First-principles data

Mn on Hf's site in monoclinic HfO2 [P21/c] (net spin 4 μB at charge +1 and 3 μB at charge 0) was studied in r2SCAN meta-GGA (remark: the spin is unsure; one charge would lose its carrier to a band; the host itself traps this carrier about as well; this method missed its lab check), where its transition level above valence band (+1/0) equals -0.03 eV and its transition level below conduction band (+1/0) equals 4.62 eV.